DFT results

- amorphous InZnO_x (In/Zn = 1/5), O atom (bonded to 4 Zn; 2.96 Å from the defect) at interstitial H (charge -1; as H on metal; nearest metals Zn at 1.6 Å, Zn at 1.8 Å, Zn at 2.2 Å, Zn at 3.3 Å and Zn at 3.3 Å): r2SCAN meta-GGA (remark: not checked against measurements; a learned potential made the glass; usually not the lowest form at this charge; includes a lasting rearrangement of the glass; without the cell's charged background, about 0.2 eV higher per unit of positive charge; with the core hole its sign may differ) initial-state O 1s binding-energy shift (relative to its element's mean in the defect-free film) -0.09 eV, initial-state O 1s binding-energy shift (relative to the same atom without the defect) -0.06 eV
- acid ionization of [Ce(C₂H₅NO₂)(OH)(H₂O)₅]³⁺ in water to H⁺ and the conjugate base [CeO(C₂H₅NO₂)(H₂O)₅]²⁺, ligand, in any protonation state: glycinate: ωB97M-V/C-PCM//B3LYP-D4 with no outer waters and a literature proton hydration energy (remark: the same calculation in ωB97M-V/SMD missed its lab check) pKa at 25 °C -6.7